Simulation summary

Task: estimate the PET-OMat-S (machine-learned potential) result for UAuAs2 (P4/nmm) (remark: without LO-TO splitting).
Answer: ω_max(Γ) 182 cm-1

Q: What does HSE06 give for La1 O3 Y1 (Imma) ((100) plane strained biaxially by +2%)?
A: The longest La–neighbour distance in the first coordination sphere is 2.469 Å and the out-of-plane strain normal to (100) is -1.585 %.

Q: What does SevenNet-0 (machine-learned potential) give for Sc4Bi3Se (Cmmm) (Cmmm order)?
A: The volume is 26 Å³ per atom.

Q: What does vdW-DF2 give for chalcopyrite CdSiAs₂ (I-42d) (-2.25% biaxial (100) strain at constant perpendicular cell length)?
A: The harmonic average of the effective mass of holes over crystal directions is 0.125 m_0.

Q: What does r²SCAN give for PtRh4 (I4/m)?
A: The c33 is 432.2 GPa, the c44 is 179.1 GPa, the isotropic Poisson ratio (VRH) is 0.275, the longitudinal sound velocity v_l (polycrystalline) is 5.778 km/s, the speed of sound (shear waves, polycrystal) is 3.222 km/s and the Debye temperature from elastic wave velocities is 442.8 K.

Q: What does PBEsol give for Ag1 Au1 N2 O6 (P2)?
A: The volume is 13 Å³ per atom.

Task: estimate the PET-OMat-S (machine-learned potential) result for Au1 Pt9 Sn2 (P4/mmm) (remark: without LO-TO splitting).
Answer: ω_max(Γ) 168 cm-1

Task: estimate the r²SCAN result for ordered Hf₀.₇₅Ti₀.₂₅O₂ (R-3m) (at 4 GPa).
Answer: calculated electronic band gap 2.4 eV

Task: estimate the WC result for Sb4 Te3 (R-3m) (remark: doubtful: it includes the strain energy of another functional's geometry).
Answer: formation enthalpy -0.1 eV per atom

Task: estimate the PBEsol result for Cd4 Se2 Sn1 Te3 (R3m) (in the unit cell of SnGe₄Se₂Te₃).
Answer: average distance from each atom to its closest neighbor 2.899 Å and ⟨d⟩ from the Cd site to its 6 NNs 2.909 Å

Task: estimate the HISS result for Ca1 Ge1 Ni2 Si1 (P4/nmm) (remark: without LO-TO splitting).
Answer: ω_max(Γ) 344 cm-1

Task: estimate the SCAN result for IrSe2 (P42/mnm).
Answer: formation enthalpy -0.1 eV per atom

Q: What does r²SCAN give for Mo1 Os1 Ta2 (Fm-3m) ((111) plane strained biaxially by +1.5%)?
A: The density of electronic states g(E) within roughly 0.2 eV on either side of the Fermi level is 0.231 states/eV per atom, the Fermi-surface average of v_F is 4.963 10⁵ m/s, the E(ε) − E(0) is 10.16 meV/atom and the avg. in-plane stress (+ = tension) is 6.665 GPa.

Task: estimate the PBEsol result for Cd1 Hg1 S1 Te1 (P3m1).
Answer: compression modulus 48 GPa

Q: What does MACE-MPA-0 (machine-learned potential) give for Ag3 Sr1 (P6₃/mmc)?
A: The compression modulus is 30 GPa.

Task: estimate the r²SCAN+D3(BJ) result for C₄H₂₀B₄I₂N₂O₆ (P-1) (at 3 GPa).
Answer: Hill-averaged shear modulus G_H 11.05 GPa, VRH-averaged elastic modulus E 29.47 GPa and isotropic Poisson ratio (VRH) 0.334

Task: estimate the HSE06 result for Co3 Ni2 Si5 (P4/mmm) (remark: without LO-TO splitting).
Answer: ω_max(Γ) 441 cm-1

Q: What does DD-r²SCANH give for Ca2 F2 Te1 (P-3m1) (-1.5% biaxial (11-20) strain at constant perpendicular cell length)?
A: The calculated electronic band gap is 3.3 eV.

Task: estimate the HSE06 result for Co1 Cu1 (Pmma) (at 20 GPa).
Answer: calculated electronic band gap 0.0 eV

Q: What does PBEsol give for Ag2 La4 Mg1 Zn1 (R-3m)?
A: The lowest zone-center optical phonon frequency (negative if imaginary) is 39.19 cm-1.

Q: What does LDA give for Sb1 Se2 (Pa-3)?
A: The density of electronic states g(E) within roughly 0.4 eV on either side of the Fermi level is 0.828 states/eV per atom.

Task: estimate the r²SCAN result for Ni1 Y2 Zn1 (P2₁/m) (uniaxial [001] strain of +0.8%).
Answer: density of electronic states g(E) within roughly 0.2 eV on either side of the Fermi level 0.845 states/eV per atom, E(ε) − E(0) 0.088 meV/atom and uniaxial tensile stress (negative in compression) 0.213 GPa

Task: estimate the PBEsol result for O6 Ru2 Sr1 (P6₃/mcm).
Answer: c44 29.96 GPa, isotropic Poisson ratio (VRH) 0.346, longitudinal sound velocity v_l (polycrystalline) 5.316 km/s, speed of sound (shear waves, polycrystal) 2.580 km/s and Debye temperature from elastic wave velocities 362.2 K

Task: estimate the r²SCAN result for Ag2 Cu1 S2 Se2 Si1 (C2).
Answer: ⟨d⟩ from the Cu site to its 4 NNs 2.359 Å